Computed values

DFT (r2SCAN) gives In2O3 [Pbcn] an electron density-of-states effective mass of 0.18 m₀, a conduction-band effective DOS at 300 K of 1.9e+18 per cm³, a splitting between the lowest and second-lowest conduction bands of 3.71 eV, a hole effective mass m_h* of 4.7 m₀, a hole density-of-states effective mass of 12 m₀ and an effective density of states in the valence band at 300 K of 9.9e+20 per cm³.
DFT (r2SCAN) gives Rb2SF6 [Fm-3m] an electron density-of-states effective mass of 4.2 m₀, a conduction-band effective DOS at 300 K of 2.2e+20 per cm³, a splitting between the lowest and second-lowest conduction bands of 0.36 eV, a hole effective mass m_h* of 7.3 m₀, a hole density-of-states effective mass of 20 m₀ and an effective density of states in the valence band at 300 K of 2.2e+21 per cm³.
DFT (r2SCAN) predicts that LiCaNb2O6F [I-4m2] has an electron density-of-states effective mass of 1.5 m₀, a conduction-band effective DOS at 300 K of 4.8e+19 per cm³, a splitting between the lowest and second-lowest conduction bands of 0.03 eV, a hole effective mass m_h* of 1.4 m₀, a hole density-of-states effective mass of 2.6 m₀ and an effective density of states in the valence band at 300 K of 1.1e+20 per cm³.
r²SCAN+rVV10 predicts that BaSr2As4 [Fdd2] has an electron density-of-states effective mass of 0.73 m₀, a conduction-band effective DOS at 300 K of 1.6e+19 per cm³, a splitting between the lowest and second-lowest conduction bands of 0.13 eV, a hole effective mass m_h* of 2.0 m₀, a hole density-of-states effective mass of 4.1 m₀ and an effective density of states in the valence band at 300 K of 2.1e+20 per cm³.
r²SCAN+U+rVV10 predicts that hexagonal RbMnCl3 [P63/mmc] has an electron density-of-states effective mass of 9.1 m₀, a conduction-band effective DOS at 300 K of 6.8e+20 per cm³, a splitting between the lowest CB and the next like-spin CB of 0.00 eV, a hole effective mass m_h* of 6.0 m₀, a hole density-of-states effective mass of 12 m₀ and an effective density of states in the valence band at 300 K of 1.1e+21 per cm³.
r²SCAN+rVV10 predicts that KScCl4 (potassium scandium chloride) [Pbcn] has an electron density-of-states effective mass of 19 m₀, a conduction-band effective DOS at 300 K of 2e+21 per cm³, a splitting between the lowest and second-lowest conduction bands of 0.00 eV, a hole effective mass m_h* of 5.9 m₀, a hole density-of-states effective mass of 6.1 m₀ and an effective density of states in the valence band at 300 K of 3.8e+20 per cm³.
r²SCAN+U predicts that Mn3O2F4 [P-1] has an electron density-of-states effective mass of 0.85 m₀, a conduction-band effective DOS at 300 K of 2e+19 per cm³, a splitting between the lowest CB and the next like-spin CB of 0.39 eV, an energy of the opposite-spin conduction band minimum above the CBM of 2.54 eV, a hole effective mass m_h* of 3.0 m₀ and a hole density-of-states effective mass of 4.2 m₀.
r²SCAN+rVV10 gives RaPb2Se3 (radium lead selenide) [Immm] an electron density-of-states effective mass of 0.89 m₀, a conduction-band effective DOS at 300 K of 2.1e+19 per cm³, a splitting between the lowest and second-lowest conduction bands of 0.08 eV, a hole effective mass m_h* of 0.48 m₀, a hole density-of-states effective mass of 0.86 m₀ and an effective density of states in the valence band at 300 K of 2e+19 per cm³.
DFT (r2SCAN) predicts that Cs3Al2F9 [P63/mmc] has an electron density-of-states effective mass of 0.49 m₀, a conduction-band effective DOS at 300 K of 8.6e+18 per cm³, a splitting between the lowest and second-lowest conduction bands of 0.65 eV, a hole effective mass m_h* of 13 m₀, a hole density-of-states effective mass of 16 m₀ and an effective density of states in the valence band at 300 K of 1.6e+21 per cm³.
r²SCAN+U gives FeHfF6 (iron hafnium fluoride) [Immm] an electron density-of-states effective mass of 12 m₀, a conduction-band effective DOS at 300 K of 9.9e+20 per cm³, a splitting between the lowest CB and the next like-spin CB of 0.08 eV, a hole effective mass m_h* of 33 m₀, a hole density-of-states effective mass of 18 m₀ and an effective density of states in the valence band at 300 K of 1.9e+21 per cm³.
DFT (r2SCAN) predicts that Ti2CoRhAs2 (titanium cobalt rhodium arsenide) [Pm] has an electron density-of-states effective mass of 3.8 m₀, a conduction-band effective DOS at 300 K of 1.9e+20 per cm³, a splitting between the lowest and second-lowest conduction bands of 0.11 eV, a hole effective mass m_h* of 1.2 m₀, a hole density-of-states effective mass of 1.7 m₀ and an effective density of states in the valence band at 300 K of 5.5e+19 per cm³.
DFT (r2SCAN) gives DyCuS2 [Pnma] an electron density-of-states effective mass of 2.3 m₀, a conduction-band effective DOS at 300 K of 8.6e+19 per cm³, a splitting between the lowest and second-lowest conduction bands of 0.00 eV, a hole effective mass m_h* of 1.1 m₀, a hole density-of-states effective mass of 1.1 m₀ and an effective density of states in the valence band at 300 K of 3e+19 per cm³.
r²SCAN+rVV10 predicts that Rb3NdTm2Te6 (rubidium neodymium thulium telluride) [C2/m] has an electron density-of-states effective mass of 1.4 m₀, a conduction-band effective DOS at 300 K of 4e+19 per cm³, a splitting between the lowest and second-lowest conduction bands of 0.19 eV, a hole effective mass m_h* of 0.53 m₀, a hole density-of-states effective mass of 1.0 m₀ and an effective density of states in the valence band at 300 K of 2.6e+19 per cm³.
r²SCAN+rVV10 predicts that Ba2CaIn2P4 [C2/m] has an electron density-of-states effective mass of 0.51 m₀, a conduction-band effective DOS at 300 K of 9.2e+18 per cm³, a splitting between the lowest and second-lowest conduction bands of 0.49 eV, a hole effective mass m_h* of 0.85 m₀, a hole density-of-states effective mass of 2.6 m₀ and an effective density of states in the valence band at 300 K of 1e+20 per cm³.
DFT (r2SCAN) predicts that CaAl2Si3O10 [Cc] has an electron density-of-states effective mass of 0.54 m₀, a conduction-band effective DOS at 300 K of 9.8e+18 per cm³, a splitting between the lowest and second-lowest conduction bands of 1.27 eV, a hole effective mass m_h* of 14 m₀, a hole density-of-states effective mass of 15 m₀ and an effective density of states in the valence band at 300 K of 1.4e+21 per cm³.
r²SCAN+rVV10 gives C20H14CuN10O14S4 [P-1] an electron density-of-states effective mass of 6.7 m₀, a conduction-band effective DOS at 300 K of 4.4e+20 per cm³, a splitting between the lowest CB and the next like-spin CB of 0.11 eV, an energy of the opposite-spin conduction band minimum above the CBM of 0.16 eV, a hole effective mass m_h* of 9.6 m₀ and a hole density-of-states effective mass of 8.0 m₀.
r²SCAN+U+rVV10 gives chromium tetrafluoride [C2/c] an electron density-of-states effective mass of 19 m₀, a conduction-band effective DOS at 300 K of 2.1e+21 per cm³, a splitting between the lowest CB and the next like-spin CB of 0.02 eV, a hole effective mass m_h* of 38 m₀, a hole density-of-states effective mass of 24 m₀ and an effective density of states in the valence band at 300 K of 2.9e+21 per cm³.
DFT (r2SCAN) predicts that Lu6Si4O17 [P2/c] has an electron density-of-states effective mass of 0.49 m₀, a conduction-band effective DOS at 300 K of 8.7e+18 per cm³, a splitting between the lowest and second-lowest conduction bands of 0.94 eV, a hole effective mass m_h* of 3.6 m₀, a hole density-of-states effective mass of 7.7 m₀ and an effective density of states in the valence band at 300 K of 5.3e+20 per cm³.
r²SCAN+rVV10 gives Ba2TbInSe5 (barium terbium indium selenide) [Cmc2_1] an electron density-of-states effective mass of 0.27 m₀, a conduction-band effective DOS at 300 K of 3.6e+18 per cm³, a splitting between the lowest and second-lowest conduction bands of 0.49 eV, a hole effective mass m_h* of 0.99 m₀, a hole density-of-states effective mass of 1.2 m₀ and an effective density of states in the valence band at 300 K of 3.4e+19 per cm³.
r²SCAN+rVV10 gives Ba4Bi2O (barium bismuth oxide) [I4/mmm] an electron density-of-states effective mass of 0.28 m₀, a conduction-band effective DOS at 300 K of 3.6e+18 per cm³, a splitting between the lowest and second-lowest conduction bands of 0.37 eV, a hole effective mass m_h* of 0.33 m₀, a hole density-of-states effective mass of 1.0 m₀ and an effective density of states in the valence band at 300 K of 2.6e+19 per cm³.
DFT (r2SCAN) gives Y2SnF8 [C2/m] an electron density-of-states effective mass of 1.4 m₀, a conduction-band effective DOS at 300 K of 4.2e+19 per cm³, a splitting between the lowest and second-lowest conduction bands of 1.34 eV, a hole effective mass m_h* of 2.7 m₀, a hole density-of-states effective mass of 5.2 m₀ and an effective density of states in the valence band at 300 K of 2.9e+20 per cm³.
DFT (r2SCAN) gives KSb(PO4)2 [R-3] an electron density-of-states effective mass of 1.0 m₀, a conduction-band effective DOS at 300 K of 2.5e+19 per cm³, a splitting between the lowest and second-lowest conduction bands of 3.34 eV, a hole effective mass m_h* of 3.6 m₀, a hole density-of-states effective mass of 6.1 m₀ and an effective density of states in the valence band at 300 K of 3.7e+20 per cm³.
r²SCAN+rVV10 predicts that silver gallium selenide [P-4m2] has an electron density-of-states effective mass of 0.081 m₀, a conduction-band effective DOS at 300 K of 5.8e+17 per cm³, a splitting between the lowest and second-lowest conduction bands of 2.05 eV, a hole effective mass m_h* of 0.71 m₀, a hole density-of-states effective mass of 1.7 m₀ and an effective density of states in the valence band at 300 K of 5.7e+19 per cm³.
DFT (r2SCAN) gives Li3Bi2NpSe6 (lithium bismuth neptunium selenide) [C2/m] an electron density-of-states effective mass of 1.3 m₀, a conduction-band effective DOS at 300 K of 3.8e+19 per cm³, a splitting between the lowest CB and the next like-spin CB of 0.04 eV, a hole effective mass m_h* of 18 m₀, a hole density-of-states effective mass of 11 m₀ and an effective density of states in the valence band at 300 K of 8.6e+20 per cm³.